We ran DFT-PBEsol on BaYCuS2Te (Cmcm) and found that its mass density is 5.057 g/cm³, its average nearest-neighbour interatomic distance is 2.567 Å, its a is 4.051 Å, its b is 14.36 Å, its lattice constant c is 10.87 Å and its ⟨dNN⟩ (Y site, 10-fold coordination) is 3.064 Å. When V6WPd (Pmmm, orthorhombic) is calculated with DFT-r2SCAN, the mass density is 9.040 g/cm³ and the average nearest-neighbour interatomic distance is 2.581 Å. When Ti5Ni4Al (P4/mmm, tetragonal) is calculated with DFT-r2SCAN, the mass density is 5.965 g/cm³, the average nearest-neighbour interatomic distance is 2.592 Å, the a is 2.921 Å, the lattice constant c is 16.35 Å and the ⟨dNN⟩ (Ni site, 8-fold coordination) is 2.587 Å. We ran DFT-r2SCAN on InBi (Fm-3m) and found that its mass density is 8.762 g/cm³, its average nearest-neighbour interatomic distance is 3.131 Å, its a is 6.261 Å and its ⟨dNN⟩ (Bi site, 6-fold coordination) is 3.131 Å. When PbSi4C5 (Cm, monoclinic) is calculated with DFT-r2SCAN, the mass density is 5.432 g/cm³, the average nearest-neighbour interatomic distance is 1.912 Å, the a is 10.62 Å, the b is 3.189 Å, the lattice constant c is 7.864 Å and the conventional-cell β is 119.4 °. We ran rev-vdW-DF2 on NbPt2Se3Te3 (Cm, monoclinic) and found that its mass density is 8.260 g/cm³, its average nearest-neighbour interatomic distance is 2.601 Å, its a is 19.16 Å, its b is 3.767 Å, its lattice constant c is 6.142 Å and its conventional-cell β is 90.22 °. When BaSrSbCl (R3m) is calculated with DFT-HSE06, the mass density is 4.173 g/cm³, the average nearest-neighbour interatomic distance is 3.324 Å, the a is 4.872 Å, the lattice constant c is 22.19 Å and the ⟨dNN⟩ (Cl site, 6-fold coordination) is 3.420 Å. We ran r2SCAN+D3(BJ) on NbSn2Se3S3 (R3, rhombohedral) and found that its mass density is 5.030 g/cm³, its average nearest-neighbour interatomic distance is 2.531 Å, its a is 6.503 Å, its lattice constant c is 17.94 Å and its ⟨dNN⟩ (Nb site, 6-fold coordination) is 2.552 Å. We ran DFT-HSE06 on InAl2P2Bi (Imm2, orthorhombic) and found that its mass density is 4.780 g/cm³, its average nearest-neighbour interatomic distance is 2.488 Å, its a is 4.127 Å, its b is 4.178 Å, its lattice constant c is 17.72 Å and its ⟨dNN⟩ (Bi site, 4-fold coordination) is 2.740 Å. We ran DFT-r2SCAN on ZnAl2SiN4 (Pm) and found that its mass density is 4.066 g/cm³, its average nearest-neighbour interatomic distance is 1.809 Å, its a is 4.986 Å, its b is 3.053 Å, its lattice constant c is 5.458 Å and its conventional-cell β is 90.28 °. We ran DFT-r2SCAN on Ag4In3SbO4S4 (I4mm, tetragonal) and found that its mass density is 6.784 g/cm³, its average nearest-neighbour interatomic distance is 2.423 Å, its a is 5.414 Å, its lattice constant c is 18.20 Å and its ⟨dNN⟩ (In site, 4-fold coordination) is 2.218 Å. When Cs2SnF2I4 (I4/mmm) is calculated with DFT-r2SCAN, the mass density is 4.146 g/cm³, the average nearest-neighbour interatomic distance is 2.823 Å, the a is 8.292 Å, the lattice constant c is 10.84 Å and the ⟨dNN⟩ (Sn site, 2-fold coordination) is 1.989 Å. We ran DFT-PBEsol on Mg4ZnS5 (R3m, rhombohedral) and found that its mass density is 2.455 g/cm³, its average nearest-neighbour interatomic distance is 2.405 Å, its a is 3.948 Å, its lattice constant c is 48.53 Å and its ⟨dNN⟩ (S site, 4-fold coordination) is 2.421 Å. When HoFe3B2 (P6/mmm) is calculated with DFT-PBEsol, the mass density is 9.206 g/cm³, the average nearest-neighbour interatomic distance is 2.201 Å, the a is 4.996 Å, the lattice constant c is 2.954 Å and the ⟨dNN⟩ (Fe site, 4-fold coordination) is 2.064 Å. We ran DFT-HSE06 on K2TeI2Br2 (P4_2/mnm, tetragonal) and found that its mass density is 3.481 g/cm³, its average nearest-neighbour interatomic distance is 3.064 Å, its a is 8.091 Å and its lattice constant c is 9.029 Å. When Mn2FePb (P4/mmm, tetragonal) is calculated with DFT-PBEsol (remark: doubtful), the mass density is 10.62 g/cm³, the a is 3.973 Å, the lattice constant c is 3.696 Å and the ⟨dNN⟩ (Pb site, 12-fold coordination) is 2.745 Å. When CSe2 (Pnma, orthorhombic) is calculated with HSE06+D3, the mass density is 2.809 g/cm³, the average nearest-neighbour interatomic distance is 1.688 Å, the a is 9.269 Å, the b is 7.167 Å, the lattice constant c is 6.050 Å and the average distance from the Se site to the atoms in its nearest-neighbour shell is 1.688 Å. When V3Fe4 (I4/mmm) is calculated with DFT-PBEsol (remark: doubtful), the mass density is 7.710 g/cm³, the average nearest-neighbour interatomic distance is 2.443 Å, the a is 2.875 Å, the lattice constant c is 19.61 Å and the ⟨dNN⟩ (V site, 8-fold coordination) is 2.484 Å. When VFe2Ge (I4/mmm) is calculated with DFT-PBEsol, the mass density is 8.650 g/cm³, the average nearest-neighbour interatomic distance is 2.450 Å, the a is 3.920 Å, the lattice constant c is 5.877 Å and the ⟨dNN⟩ (Fe site, 12-fold coordination) is 2.557 Å. When Cd4Ag4Bi3Sb (I4mm, tetragonal) is calculated with DFT-PBEsol, the mass density is 9.706 g/cm³, the average nearest-neighbour interatomic distance is 2.920 Å, the a is 6.402 Å, the lattice constant c is 13.61 Å and the ⟨dNN⟩ (Cd site, 9-fold coordination) is 3.047 Å. We ran r2SCAN+rVV10 on Sn2In2Te5 (P-3m1, trigonal) (P-3m1 ordered phase, 0% dissimilar pairs) and found that its mass density is 6.513 g/cm³, its average nearest-neighbour interatomic distance is 2.994 Å, its a is 4.318 Å and its lattice constant c is 34.89 Å. We ran rVV10 on V2SSe3 (Pmm2, orthorhombic) and found that its mass density is 5.064 g/cm³, its average nearest-neighbour interatomic distance is 2.475 Å, its a is 3.335 Å, its b is 12.62 Å, its lattice constant c is 5.777 Å and its ⟨dNN⟩ (V site, 6-fold coordination) is 2.490 Å. When BaMg2LaFe (Imma, orthorhombic) (ordered variant in Imma) is calculated with DFT-r2SCAN, the mass density is 4.504 g/cm³, the average nearest-neighbour interatomic distance is 2.760 Å, the a is 7.296 Å, the b is 10.72 Å and the lattice constant c is 7.178 Å. When Ba5Ga5Si (P-6m2) is calculated with DFT-r2SCAN, the mass density is 5.330 g/cm³, the average nearest-neighbour interatomic distance is 3.096 Å, the a is 5.992 Å, the lattice constant c is 10.65 Å and the ⟨dNN⟩ (Si site, 5-fold coordination) is 3.461 Å.